Simulation summary

[LDA] tetragonal La4 Se5 Y1(001) surface (I4/m), film 11.9 angstroms in thickness: work function = 2.85 eV
[GGA-PBEsol] La4Bi2AsN2 (C2/m), (010) surface, 8.3 Å film: work function = 2.96 eV
[MGGAC] hexagonal As3 Ca2 Pd6(10-10) surface (P-62m), film 18.9 angstroms in thickness: work function = 3.85 eV
[HSE06] ScNiGa2 (Cmcm), (001) surface, 12.8 Å film: work function = 4.20 eV